Simulation summary

r²SCAN+rVV10 run on 4H-SiC(0001) slab whose top-layer Si atoms are each capped with a single H, etch step (*C)3Si• + CHF3(g) → (*C)3SiF + CHF2(g) (the dangling bond taking F from CHF3), lateral cell size: 0.98 nm² (remark: this method missed its lab check on barriers; on the hexagonally stacked one of this polytype's two terraces; semilocal DFT tends to lower or remove radicals' barriers) finished: activation energy from the adsorbed state = 0.97 eV, ΔETS vs. isolated reactants = 0.83 eV, reverse barrier from the adsorbed products = 2.18 eV, largest forward energy span between any two states of the reaction profile, including desorption = 0.97 eV
ωB97M-V//r²SCAN+rVV10 run on LaF3(0001) surface, ligand transfer F* + ZrCl4 → Cl* + ZrFCl3, which hands Cl to a top La atom (originally bonded to 9 F), in-plane supercell area: 1.33 nm2 (remark: r2SCAN+rVV10 missed its lab check on barriers; a higher saddle may lie on the way; a lower path may exist) finished: activation energy from the adsorbed state = 0.59 eV, ΔETS (relative to the separated reactants) = -1.64 eV, reverse barrier from the adsorbed products = 0.64 eV, effective activation energy Ea,eff (largest uphill climb from any state to a later one, desorption included) = 1.84 eV
rev-vdW-DF2//r²SCAN+rVV10 run on β-Si3N4(0001) with 6.0 × 10¹⁴ NH2/cm² and 6.0 × 10¹⁴ NH/cm², etch step (*N)2(*NH)ZrF + HF(g) + H2O(g) → (*N)2ZrF2···*NH2 + H2O(g) (HF adding across the Zr-N back bond (to *NH), with H2O as the proton's relay; Zr in place of the reacting Si atom; the site also has a dative bond to *NH), lateral cell size: 1.50 nm² (remark: r2SCAN+rVV10 missed its lab check on barriers; a proton is already shared or passed in the adsorbed state) finished: activation energy from the adsorbed state = 0.60 eV
r²SCAN+rVV10 run on clean (111) surface of Pt, reaction ZnEt* → Zn* + Et* (further dissociation; following ZnEt2 → ZnEt* + Et*; the grafted Zn is bonded to three Pt of the surface), 1.07 nm² simulation cell (remark: not checked against measurements; its electronic state is in doubt) finished: ΔE‡ = 0.63 eV, reverse activation barrier Ea(rev) = 0.72 eV
r²SCAN+rVV10 run on clean AlN(10-10), reaction SiH2Cl2(g) → SiH2Cl* + Cl* (dissociative adsorption; SiH2Cl goes to the N atom and Cl to the Al atom) at two bonded surface atoms (bare Al and bare N), 1.23 nm² cell (remark: this method missed its lab check on barriers; no saddle was found; the barrier from the intact adsorbed state is unknown; the path is probably at a poor site) finished: activation barrier from the start of the path = 0.00 eV
ωB97M-V//r²SCAN+rVV10 run on Ge(111), with one H on each top Ge atom, etch step (*Ge)3Ge(OCH3) + HCl(g) → (*Ge)2GeCl(OCH3) + *GeH (HCl breaking the Ge-Ge back bond), 1.25 nm² cell (remark: r2SCAN+rVV10 missed its lab check on barriers) finished: activation energy from the adsorbed state = 2.17 eV, ΔETS (relative to the separated reactants) = 1.77 eV, barrier height for the reverse reaction = 1.62 eV
HSE06-D3(BJ)//r²SCAN+rVV10 run on α-cristobalite SiO2(101) surface with a single-silanol density of 4.9 nm⁻², reaction O-H* + V(NEtMe)4 → O-V(NEtMe)3* + HNEtMe (first ligand exchange), 1.63 nm² simulation cell (remark: r2SCAN+rVV10 missed its lab check on barriers; a barrierless path may exist; a higher saddle may lie on the way; the saddle covers only a later part of the step) finished: activation energy from the start of the reaction path = 0.13 eV, energy of the transition state above the separated reactants = -1.15 eV
r²SCAN+rVV10 run on five-coordinate site of GaF3(01-12), ligand transfer F* + SiCl4 → Cl* + SiFCl3, which hands Cl to a top Ga atom (originally bonded to 5 F; already with 1 Cl in place of as many F), in-plane supercell area: 2.01 nm2 (remark: this method missed its lab check on barriers; a higher saddle may lie on the way; other bonds change too; the saddle covers only a later part of the step) finished: activation energy from the initial state = 0.01 eV, ΔETS (relative to the separated reactants) = -0.82 eV
ωB97M-V//r²SCAN+rVV10 run on fluorinated wurtzite ZnO(0001), with 5.6 bridging F per nm², etch step *ZnF2 + *O + HF(g) + H2O(g) → *ZnF2-F + *O-H + H2O(g), where F is shared with Zn and Zn (HF splitting its H-F bond over ZnF2 and O, with H2O as the proton's relay), in-plane supercell area: 1.08 nm2 (remark: not checked against measurements; a higher saddle may lie on the way; the barrier may be largely the molecule's release from another site; the polar slab has an unscreened field) finished: activation energy from the adsorbed state = 1.33 eV, ΔETS (relative to the separated reactants) = -0.65 eV
HSE06-D3(BJ)//r²SCAN+rVV10 with a CCSD(T) cluster correction run on Si(110) with a single hydrogen atom chemisorbed on each first-layer silicon atom, etch step (*Si)(*SiH)2SiF + HF(g) + H2O(g) → (*Si)(*SiH)SiF2 + *SiH2 + H2O(g) (HF breaking the Si-Si chain bond, with H2O as the proton's relay), lateral cell size: 1.25 nm² (remark: r2SCAN+rVV10 missed its lab check on barriers; a lower path may exist) finished: activation energy from the adsorbed state = 2.27 eV, ΔETS vs. isolated reactants = 1.57 eV, reverse barrier from the adsorbed products = 2.09 eV
r²SCAN+rVV10 run on uncovered TiN(100) surface, reaction AlCl3 → AlCl2* + Cl* (dissociative adsorption), 1.16 nm² simulation cell (remark: this method missed its lab check on barriers; its electronic state is in doubt) finished: activation energy from the adsorbed state = 1.19 eV
rev-vdW-DF2 on r²SCAN+rVV10 geometries run on vitreous As2Se3, reaction As-As + HF → As-F + H-As of one molecule with one As-As bond, at the bond giving the lowest saddle point located (remark: barely checked against measurements; a learned potential made the glass; probably about 0.2 eV too low, to judge by coupled cluster on molecules) finished: energy barrier relative to the most stable pre-reaction complex at the bond = 1.13 eV
RPBE//r²SCAN+rVV10 run on hydroxylated (001) surface of monoclinic ZrO2, bearing 7.5 bridging OH groups per square nanometre, reaction O-H* + Ta(NtBu)(NEt2)3 → O-Ta(NtBu)(NEt2)2* + HNEt2 (first ligand exchange), 1.07 nm² simulation cell (remark: r2SCAN+rVV10 missed its lab check on barriers; a lower path may exist; crowded by its periodic images) finished: activation energy from the adsorbed state = 1.08 eV, energy of the transition state above the separated reactants = 2.16 eV, reverse barrier from the adsorbed products = 0.65 eV
RPBE//r²SCAN+rVV10 run on otherwise H-covered InN(000-1), reaction CH3* + H* → CH4(g) (recombinative desorption) at two neighbouring top atoms (N-CH3 and N-H), H on three top atoms in four, 1.30 nm² cell (remark: r2SCAN+rVV10 missed its lab check on barriers; a higher saddle may lie on the way; a spin crossing wasn't calculated; its electronic state is in doubt; the saddle covers only part of the step) finished: ΔE‡ = 3.61 eV, reverse barrier from the adsorbed products = 0.45 eV
rev-vdW-DF2//r²SCAN+rVV10 run on β-ZrF4(100) surface, ligand transfer F* + CH3COOH → CH3COO* + HF, which hands CH3COO to a top Zr atom (originally bonded to 6 F), in-plane supercell area: 1.54 nm2 (remark: r2SCAN+rVV10 missed its lab check on barriers; a lower path may exist) finished: activation energy from the adsorbed state = 1.22 eV, ΔETS (relative to the separated reactants) = -0.26 eV, reverse barrier from the adsorbed products = 0.24 eV
rev-vdW-DF2 on r²SCAN+rVV10 geometries run on amorphous SiO2 containing one OH for every six silicon atoms (simulated as Si36O75H6), reaction Si-O + HBr → Si-Br + H-O of one molecule with one Si-O bond, at the bond giving the lowest saddle point located (remark: barely checked against measurements; the glass is a bond-switching model; probably about 0.2 eV too low, to judge by coupled cluster on molecules; a higher saddle may lie on the way) finished: energy barrier relative to the most stable pre-reaction complex at the bond = 1.05 eV
ωB97M-V//r²SCAN+rVV10 run on (010)-oriented β-Ga2O3 with a hydroxylated surface, 5.8 terminal and 5.8 bridge-bonded OH per nm², reaction O-H* + Ta(NMe2)5 → O-Ta(NMe2)4* + HNMe2 (first ligand exchange), 1.37 nm² simulation cell (remark: r2SCAN+rVV10 missed its lab check on barriers) finished: activation energy from the adsorbed state = 0.48 eV, energy of the transition state above the separated reactants = -0.71 eV
rev-vdW-DF2//r²SCAN+rVV10 run on adsorbate-free GaAs(110) at an in-plane lattice strain of −3.0%, reaction PH3(g) → PH2* + H* (dissociative adsorption; PH2 goes to the Ga atom and H to the As atom) at two bonded surface atoms (bare Ga and bare As), 1.27 nm² simulation cell (remark: r2SCAN+rVV10 missed its lab check on barriers) finished: activation energy from the adsorbed state = 1.43 eV, energy of the transition state above the separated reactants = 0.79 eV, reverse activation barrier Ea(rev) = 1.10 eV
r²SCAN+rVV10 run on H-covered GaN(0001) surface, reaction N2H4(g) + H* → N2H3* + H2(g) (exchange with a surface group; the molecule's H atom bonds to the surface group's H atom, and the rest of the molecule stays on the surface) at a surface Ga atom, three-quarters of the surface atoms H-terminated, A = 1.05 nm² per cell (remark: not checked against measurements) finished: barrier height with respect to an intermediate = 1.79 eV, energy of the transition state above the separated reactants = -0.57 eV, ΔE‡_rev (referenced to an intermediate) = 1.21 eV
RPBE//r²SCAN+rVV10 run on bare rutile TiO2(110), reaction SiH3(NiPr2) → SiH3* + NiPr2* (dissociative adsorption), 1.15 nm² cell (remark: r2SCAN+rVV10 missed its lab check on barriers; sensitive to the slab's thickness) finished: activation energy from the adsorbed state = 1.95 eV, energy of the transition state above the separated reactants = 2.25 eV, reverse activation barrier Ea(rev) = 1.78 eV, energetic span δE, max(Ej − Ei) with state j after state i = 2.25 eV
rev-vdW-DF2//r²SCAN+rVV10 run on F-covered monoclinic HfO2(-111), 18.3 F atoms/nm², ligand transfer F* + SnCl4 → Cl* + SnFCl3, which hands Cl to a top Hf atom (originally bonded to 5 F and 3 O), in-plane supercell area: 1.31 nm2 (remark: r2SCAN+rVV10 missed its lab check on barriers; a higher saddle may lie on the way; a lower path may exist; the saddle may be that of another motion; the starting site has a lower form; the surface is metastable, as it has a lower form) finished: activation energy from the adsorbed state = 0.83 eV, ΔETS (relative to the separated reactants) = 0.43 eV, reverse barrier from the adsorbed products = 0.56 eV
rev-vdW-DF2//r²SCAN+rVV10 run on RuAl(110) with 6.0 Cl per nm² on its terrace, etch step *RuCl + *Cl → RuCl2(g) (the Ru is an adatom, and takes Cl from the terrace), in-plane supercell area: 1.00 nm2 (remark: not checked against measurements; its electronic state is in doubt; r2SCAN+rVV10's magnetism here may be an artefact) finished: kinetic barrier = 0.71 eV, reverse barrier from the adsorbed products = 0.59 eV
HSE06-D3(BJ)//r²SCAN+rVV10 run on OH-terminated α-Al2O3(0001) with a bridging-OH coverage of 15.3 per nm², reaction O-H* + Cu(acac)2 → O-Cu(acac)* + Hacac (first ligand exchange), 1.37 nm² simulation cell (remark: r2SCAN+rVV10 missed its lab check on barriers; a lower path may exist; the saddle may be that of another motion) finished: activation energy from the adsorbed state = 1.56 eV, energy of the transition state above the separated reactants = -0.48 eV, reverse barrier from the adsorbed products = 0.33 eV, maximum uphill energy along the full pathway through desorption, from any state to any later one = 2.22 eV
RPBE//r²SCAN+rVV10 run on clean AlAs(110), reaction Ga(C2H5)3(g) → Ga(C2H5)2* + C2H5* (dissociative adsorption; Ga(C2H5)2 goes to the As atom and C2H5 to the Al atom) at two bonded surface atoms (bare Al and bare As), 1.36 nm² cell (remark: r2SCAN+rVV10 missed its lab check on barriers; a lower path may exist) finished: activation energy from the adsorbed state = -0.07 eV, energy of the transition state above the separated reactants = -0.02 eV, reverse activation barrier Ea(rev) = 0.31 eV, energetic span δE, max(Ej − Ei) with state j after state i = 0.04 eV